Simulation summary

β-gallium oxide (C2/m, No. 12), Ca_Ga-In_Ga associate, charge +1, spin 1, on the Ga site with 6 O at a mean 2.00 Å and the Ga site with 6 O at a mean 2.00 Å, about C1 symmetry, nucleus: Ga with 6 O at 1.92 to 2.08 Å, 2.08 Å from the atom with the most spin by r2SCAN on HSE06 geometries → ⁶⁹Ga quadrupole coupling constant 15.8 MHz, integrated spin magnetization in the atom's Voronoi volume -0.006 electrons
wurtzite gallium nitride (P63mc, No. 186), Li_Ga-Be_i associate, charge +1, spin 1/2, about Cs symmetry, nucleus: Ga with 4 N at 1.94 to 1.95 Å, 3.49 Å from the atom with the most spin by r2SCAN on HSE06 geometries → ⁶⁹Ga quadrupole coupling constant -1.94 MHz, integrated spin magnetization in the atom's Voronoi volume -0.002 electrons
InGaZnO4 (IGZO) (P2/m, No. 10), Li_Zn-Zn_Ga associate, Ga and Zn ordered in rows, charge -1, spin 1/2, about C1 symmetry, nucleus: Ga with 4 O at 1.83 to 1.88 Å, 2.65 Å from the atom with the most spin by HSE06 → ⁶⁹Ga quadrupole coupling constant 13.0 MHz, η 0.75, integrated spin magnetization in the atom's Voronoi volume -0.003 electrons, site-projected net spin of s character (PAW sphere) -0.002 electrons, integrated p spin density inside the atomic PAW sphere -0.004 electrons, d-orbital spin population in the atom's PAW sphere 0.001 electrons
α-quartz silica (P3221, No. 154), Ga_Si-Li_i associate, charge +1, spin 1/2, about C1 symmetry, nucleus: Ga with 4 O at 1.74 to 1.93 Å and 1 Li at 2.63 Å, part of the defect, 1.93 Å from the atom with the most spin by HSE06 (remark: HSE06, which gave the structure, may spread the hole too far) → ⁶⁹Ga quadrupole coupling constant -44.4 MHz, η 0.78, integrated spin magnetization in the atom's Voronoi volume -0.005 electrons, site-projected net spin of s character (PAW sphere) -0.004 electrons, integrated p spin density inside the atomic PAW sphere -0.009 electrons, d-orbital spin population in the atom's PAW sphere 0.004 electrons